Computed values

## polar o-phase (Pca21) HfO2 (001) film with 6 layers of metal ions and vacuum on both sides, polar along c, 1×2 in-plane supercell, 2 ion pairs adsorbed (OH⁻ on the positive side, H⁺ on the negative side), 2 substitutional neodymium on hafnium sites and 1 oxygen vacancy per 52 Å² supercell, dopants in the cation plane nearest the negative polar surface
LDA on r2SCAN+rVV10 geometries results
remark: not checked against measurements
solution energy (taking up hexagonal Nd2O3 and giving off monoclinic HfO2): -0.655 eV per Nd